r2SCAN run on amorphous gallium zinc oxide with an atomic Ga:Zn ratio of 1:5, O atom (bonded to 4 Zn; 2.75 Å from the defect) at interstitial H (charge -1; as H on metal; nearest metals Zn at 1.6 Å, Zn at 1.6 Å, Zn at 2.8 Å, Zn at 2.9 Å and Zn at 3.2 Å) (remark: not checked against measurements; a learned potential made the glass; usually not the lowest form at this charge; includes a lasting rearrangement of the glass; without the cell's charged background, about 0.2 eV higher per unit of positive charge; with the core hole its sign may differ) finished: initial-state O 1s binding-energy shift (relative to its element's mean in the defect-free film) = -0.03 eV, initial-state O 1s binding-energy shift (relative to the same atom without the defect) = -0.30 eV
r2SCAN+rVV10 run on (101)-oriented alpha-cristobalite SiO2 with a silanol number of 4.9 OH/nm2 (all single silanols), reaction Y-O-H* + AlMe3 → Y-O-AlMe2* + CH4 (next cycle's ligand exchange; following O-H* + YCp3 → O-Y(C5H5)2* + CpH and then O-Y(C5H5)2* + H2O → O-Y(C5H5)(OH)* + CpH and then O-Y(C5H5)(OH)* + H2O → O-Y(OH)2* + CpH; the grafted Y is bonded to three O and one OH of the surface), 1.63 nm² cell (remark: not checked against measurements; a surface group had already gained or lost an atom, unlike in the equation; the starting fragment isn't quite the equation's) finished: adsorption energy before reaction (negative if bound) = -2.12 eV, reaction energy (from the separated reactants to the separated products) = -2.48 eV, reaction energy (from the separated reactants to the adsorbed products, before desorption) = -2.56 eV, desorption energy of the gaseous product = 0.08 eV